DFT results

With PBEsol, we obtain for orthorhombic Ti2GaTlS6 (Pmm2, no. 25) (-1% strain applied along the [100] axis) a distance from Ti to its farthest first-shell neighbor of 2.584 Å and a mean lateral strain ε_lat of 0.510 %. With AM05, we obtain for hexagonal Ir3LaGe2 (P6/mmm, no. 191) (-1.5% strain applied along the [1-100] axis) a N(E) within ~0.2 eV of EF of 0.363 states/eV per atom, an energy difference ΔE with respect to the unstrained lattice of 3.634 meV per atom and a uniaxial stress (tension positive) of -4.409 GPa.